- orthorhombic ordered AlP0.5As0.5 (space group Pmn21): GFN1-xTB (tight binding) Voigt–Reuss–Hill shear modulus 32.95 GPa, Young's modulus (Voigt–Reuss–Hill average) 85.22 GPa, Poisson's ratio from the Hill-averaged bulk and shear moduli 0.293, theoretical Vickers hardness (Hv, empirical model) 4.975 GPa, vL (polycrystal) 6.035 km/s, polycrystalline transverse sound velocity 3.263 km/s
- cubic SrNbF6 (space group Fm-3m): PET-MAD-S 1.6 (machine-learned potential) Voigt–Reuss–Hill shear modulus 15.24 GPa, Young's modulus (Voigt–Reuss–Hill average) 41.44 GPa, elastic stiffness constant C11 130.1 GPa, elastic stiffness constant C12 8.52 GPa, elastic stiffness constant C44 2.78 GPa, Poisson's ratio from the Hill-averaged bulk and shear moduli 0.359
- LiNbO3-type ZnSnO3: rigid-ion Morse (force field) Voigt–Reuss–Hill shear modulus 97.82 GPa, Young's modulus (Voigt–Reuss–Hill average) 248.4 GPa, elastic stiffness constant C11 311.4 GPa, elastic stiffness constant C12 112.5 GPa, elastic stiffness constant C13 116.7 GPa, elastic stiffness constant C33 305.6 GPa
- tetragonal Rh8Ni (space group I4/mmm): GFN1-xTB (tight binding) Voigt–Reuss–Hill shear modulus 59.02 GPa, Young's modulus (Voigt–Reuss–Hill average) 158.9 GPa, elastic stiffness constant C11 252.8 GPa, elastic stiffness constant C12 130.2 GPa, elastic stiffness constant C13 134.1 GPa, elastic stiffness constant C33 250.7 GPa
- ThOF2 (space group Pmmn): r²SCAN (remark: doubtful: the cell is unstable against strain in DFT) Voigt–Reuss–Hill shear modulus 40.86 GPa, Young's modulus (Voigt–Reuss–Hill average) 113.4 GPa, Poisson's ratio from the Hill-averaged bulk and shear moduli 0.387, vL (polycrystal) 4.862 km/s, polycrystalline transverse sound velocity 2.086 km/s, Debye temperature (elastic) 301.2 K
- tetragonal CaNb2In4 (space group I4/mmm): PET-OMat-S (machine-learned potential) Voigt–Reuss–Hill shear modulus 43.11 GPa, Young's modulus (Voigt–Reuss–Hill average) 109.0 GPa, elastic stiffness constant C11 122.4 GPa, elastic stiffness constant C12 69.37 GPa, elastic stiffness constant C13 40.36 GPa, elastic stiffness constant C33 148.2 GPa
- rhombohedral GdTlSe2 (space group R-3m): MACE-MPA-0 (machine-learned potential) Voigt–Reuss–Hill shear modulus 21.14 GPa, Young's modulus (Voigt–Reuss–Hill average) 52.67 GPa, elastic stiffness constant C11 65.55 GPa, elastic stiffness constant C12 15.38 GPa, elastic stiffness constant C13 21.43 GPa, elastic stiffness constant C33 63.42 GPa
- Ti3Co3Ge2Si (space group P-62m): PET-OMat-S (machine-learned potential) Voigt–Reuss–Hill shear modulus 83.50 GPa, Young's modulus (Voigt–Reuss–Hill average) 214.9 GPa, elastic stiffness constant C11 265.0 GPa, elastic stiffness constant C12 107.3 GPa, elastic stiffness constant C13 129.1 GPa, elastic stiffness constant C33 253.6 GPa
- Ni2PbGa2 (space group P63/mmc): r²SCAN (remark: doubtful) Voigt–Reuss–Hill shear modulus 40.65 GPa, Young's modulus (Voigt–Reuss–Hill average) 108.3 GPa, Poisson's ratio from the Hill-averaged bulk and shear moduli 0.332, vL (polycrystal) 4.164 km/s, polycrystalline transverse sound velocity 2.088 km/s, Debye temperature (elastic) 273.7 K
- LaTlInYSe4 (space group P2/m): PET-MAD-S 1.6 (machine-learned potential) Voigt–Reuss–Hill shear modulus 22.06 GPa, Young's modulus (Voigt–Reuss–Hill average) 55.69 GPa, Poisson's ratio from the Hill-averaged bulk and shear moduli 0.262, vL (polycrystal) 3.413 km/s, polycrystalline transverse sound velocity 1.938 km/s, Debye temperature (elastic) 205.3 K
- orthorhombic IrRh2Fe3Cu2 (space group Fmmm): MACE-MPA-0 (machine-learned potential) Voigt–Reuss–Hill shear modulus 63.18 GPa, Young's modulus (Voigt–Reuss–Hill average) 171.5 GPa, Poisson's ratio from the Hill-averaged bulk and shear moduli 0.357, vL (polycrystal) 5.103 km/s, polycrystalline transverse sound velocity 2.404 km/s, Debye temperature (elastic) 341.3 K
- BaCr2O5 (space group Pmmn): CHGNet 0.3.0 (machine-learned potential) Voigt–Reuss–Hill shear modulus 20.28 GPa, Young's modulus (Voigt–Reuss–Hill average) 53.65 GPa, Poisson's ratio from the Hill-averaged bulk and shear moduli 0.323, vL (polycrystal) 4.211 km/s, polycrystalline transverse sound velocity 2.154 km/s, Debye temperature (elastic) 289.6 K
- trigonal RbLiSnF6 (space group P312): PET-MAD-S 1.6 (machine-learned potential) Voigt–Reuss–Hill shear modulus 13.52 GPa, Young's modulus (Voigt–Reuss–Hill average) 35.05 GPa, elastic stiffness constant C11 49.62 GPa, elastic stiffness constant C12 20.75 GPa, elastic stiffness constant C13 18.36 GPa, elastic stiffness constant C33 44.42 GPa
- hexagonal MgZrPd2 (space group P63/mmc): PET-MAD-S 1.6 (machine-learned potential) Voigt–Reuss–Hill shear modulus 37.37 GPa, Young's modulus (Voigt–Reuss–Hill average) 100.8 GPa, energy relative to the Fm-3m phase 17.23 meV atom⁻¹, Poisson's ratio from the Hill-averaged bulk and shear moduli 0.349, vL (polycrystal) 4.583 km/s, polycrystalline transverse sound velocity 2.208 km/s
- orthorhombic CaB2O4 (space group Cccm): PBEsol Voigt–Reuss–Hill shear modulus 72.67 GPa, Young's modulus (Voigt–Reuss–Hill average) 179.7 GPa, Poisson's ratio from the Hill-averaged bulk and shear moduli 0.237, vL (polycrystal) 8.222 km/s, polycrystalline transverse sound velocity 4.829 km/s
- trigonal Hg2ZnSeTe2 (space group P3m1): Stillinger-Weber (force field) Voigt–Reuss–Hill shear modulus 16.31 GPa, Young's modulus (Voigt–Reuss–Hill average) 43.97 GPa, elastic stiffness constant C11 66.40 GPa, elastic stiffness constant C12 35.94 GPa, elastic stiffness constant C13 36.79 GPa, elastic stiffness constant C33 83.47 GPa
- orthorhombic In2CuMnS4 (space group Amm2): MACE-MPA-0 (machine-learned potential) Voigt–Reuss–Hill shear modulus 14.20 GPa, Young's modulus (Voigt–Reuss–Hill average) 38.99 GPa, Poisson's ratio from the Hill-averaged bulk and shear moduli 0.373, vL (polycrystal) 4.053 km/s, polycrystalline transverse sound velocity 1.823 km/s, Debye temperature (elastic) 214.8 K
- trigonal Hf3Pt2NiSi3 (space group P3m1): PET-OMat-S (machine-learned potential) Voigt–Reuss–Hill shear modulus 73.79 GPa, Young's modulus (Voigt–Reuss–Hill average) 189.6 GPa, elastic stiffness constant C11 242.2 GPa, elastic stiffness constant C12 96.38 GPa, elastic stiffness constant C13 95.76 GPa, elastic stiffness constant C33 259.3 GPa
- monoclinic VCo3Pd2 (space group C2/m): PET-OMat-S (machine-learned potential) Voigt–Reuss–Hill shear modulus 84.90 GPa, Young's modulus (Voigt–Reuss–Hill average) 219.0 GPa, Poisson's ratio from the Hill-averaged bulk and shear moduli 0.290, vL (polycrystal) 5.453 km/s, polycrystalline transverse sound velocity 2.967 km/s, Debye temperature (elastic) 423.0 K
- Mg2Mn2S3Se (space group R3m): PET-OMat-S (machine-learned potential) (remark: not the ground state) Voigt–Reuss–Hill shear modulus 17.85 GPa, Young's modulus (Voigt–Reuss–Hill average) 48.30 GPa, elastic stiffness constant C11 85.17 GPa, elastic stiffness constant C12 44.43 GPa, elastic stiffness constant C13 36.64 GPa, elastic stiffness constant C33 87.09 GPa
- trigonal Al2MoO6 (space group P-31m): PET-OMat-S+D3(BJ) (machine-learned potential) Voigt–Reuss–Hill shear modulus 164.6 GPa, Young's modulus (Voigt–Reuss–Hill average) 400.7 GPa, elastic stiffness constant C11 434.3 GPa, elastic stiffness constant C12 135.3 GPa, elastic stiffness constant C13 147.8 GPa, elastic stiffness constant C33 395.4 GPa
- monoclinic HgTl2PbBr4 (space group C2/m): SevenNet-l3i5 (machine-learned potential) (remark: doubtful: it relaxed to a cell whose proportions differ from the given one's by over 8%) Voigt–Reuss–Hill shear modulus 2.75 GPa, Young's modulus (Voigt–Reuss–Hill average) 6.98 GPa, Poisson's ratio from the Hill-averaged bulk and shear moduli 0.268, vL (polycrystal) 1.195 km/s, polycrystalline transverse sound velocity 0.673 km/s, Debye temperature (elastic) 65.84 K
- orthorhombic GaBPAs (space group Pmm2): PET-OMat-S (machine-learned potential) Voigt–Reuss–Hill shear modulus 64.53 GPa, Young's modulus (Voigt–Reuss–Hill average) 158.9 GPa, Poisson's ratio from the Hill-averaged bulk and shear moduli 0.231, theoretical Vickers hardness (Hv, empirical model) 9.744 GPa, vL (polycrystal) 6.394 km/s, polycrystalline transverse sound velocity 3.782 km/s
- hexagonal CaAl2As2 (space group P63/mmc): r²SCAN Voigt–Reuss–Hill shear modulus 45.40 GPa, Young's modulus (Voigt–Reuss–Hill average) 110.3 GPa, elastic stiffness constant C11 131.6 GPa, elastic stiffness constant C12 34.13 GPa, elastic stiffness constant C13 31.76 GPa